| compound | case | method | remark | average Z*_Born(Zn) [e] | average Z*_Born(Hf) [e] | average Z*_Born(Zr) [e] | average Z*_Born(W) [e] | average Z*_Born(O) [e] |
|---|---|---|---|---|---|---|---|---|
| Zn+W co-substituted Hf₀.₅Zr₀.₅O₂ with the tetragonal P42/nmc structure (cation-site fractions: 6.25% Zn, 6.25% W) | stress-free, one quasi-random Hf14Zr14Zn2W2O64 cell | r²SCAN+rVV10 | the tetragonal cell is distorted, and is tetragonal only on average; the cell is held, and may deform if free | 2.46 | 5.30 | 5.37 | 6.75 | -2.62 |